First-principles data

With HSE06, we obtain for ZrSnS4 (P21) a theoretical smallest direct gap of 1.691 eV. With r2SCAN, we obtain for Cd2ZnWO6(010) surface (P21/c) (8.2 Å film) a surface energy of 1.04 J/m2. Calculations on Au3CuIn (Pmmn) with PET-MAD-S 1.6 (machine-learned potential) yield an energy of formation of -0.07 eV/atom. With MACE-MPA-0 (machine-learned potential), we obtain for Br_S in zirconium monosulfide (P4/nmm) (1 in 16) a substitution energy of 1.98 eV. Calculations on a (010) film of Ni3AsS (about 13 Å thick (on the ordered crystal's own axes)) with GAM yield a work function of 4.66 eV. Calculations on Rb2MoO2S2 (C2/c) with r²SCAN+SOC yield a volume of 25.8 Å³/atom. Calculations on Y_Cd in stannite-type Cu2CdGeTe4 (1 in 4) with r2SCAN (remark: doubtful) yield a net spin moment of the cell of 0.480 μB and a largest spin moment on one atom of 0.059 μB. With TASK, we obtain for In3AsS2(100) surface (Immm) (7.9 Å film) a theoretical band gap of 0.00 eV. With r2SCAN, we obtain for divanadium trisulfide(10-11) surface (R-3c) (4.6 Å film) a net moment of 0.40 μB/atom. Calculations on SrAgAl2Si (Imm2) with LDA (remark: doubtful: it includes the strain energy of another functional's geometry) yield an energy of formation of -0.35 eV/atom. With r2SCAN, we obtain for MgNi2Pd2Ag4 (Immm) a mean distance from Ni to its 12 nearest neighbours of 2.751 Å. With PBEsol, we obtain for CaYAgAl(110) surface (F-43m) (10.2 Å film) a surface energy of 0.93 J/m2. Calculations on the (110) surface of Co4Pt4Ni (I4/mmm) (11.2 Å film) with vdW-DF-C09 yield a work function of 5.07 eV. With HSEsol, we obtain for MoW2Mn6Si3 (C2/m) a theoretical band gap of 0.00 eV. Calculations on Pt4Ag(10-11) surface (R-3m) (4.8 Å film) with HSE06 (remark: doubtful: it includes the strain energy of another functional's geometry) yield a surface energy of 1.71 J/m2. Calculations on neutral Si_Ge (site 3 of 6) in SnSi7Ge8 (Pmm2) (32-atom cell, from the pure elements) with r2SCAN yield a defect formation energy of 0.02 eV.